DFT results

We ran r2SCAN meta-GGA on migration of the S<sub>O</sub>–v<sub>O</sub> pair in rhombohedral LaAlO<sub>3</sub> (R-3c) (path: the lowest for long-range travel, charge +2) (remark: rough, as the host's stress is far from linear; a rival form or path lies close; an unconfirmed saddle; not checked against measurements) and found that its migration barrier at a hydrostatic volume change of -1.5% is 1.291 eV, its migration barrier at a hydrostatic volume change of +1.5% is 1.208 eV, its migration barrier at +2% biaxial strain in the (001) plane is 1.036 eV and its migration barrier at -1% strain under uniaxial stress along [100] in the most favourable orientation is 1.308 eV.
When Ga migration by the interstitial mechanism in wurtzite BeO (P63mc) (path: the lowest for long-range travel within one plane, charge +1) is calculated with r2SCAN meta-GGA (remark: a rival form or path lies close; not checked against measurements), the migration barrier at a hydrostatic volume change of -1.5% is 1.566 eV, the migration barrier at a hydrostatic volume change of +1.5% is 1.447 eV, the migration barrier at -2% biaxial strain in the (001) plane is 1.500 eV, the migration barrier at +2% biaxial strain in the (001) plane is 1.607 eV, the migration barrier at -1% strain under uniaxial stress along [100] in the most favourable orientation is 1.494 eV and the migration barrier at +1% strain under uniaxial stress along [100] in the most favourable orientation is 1.569 eV.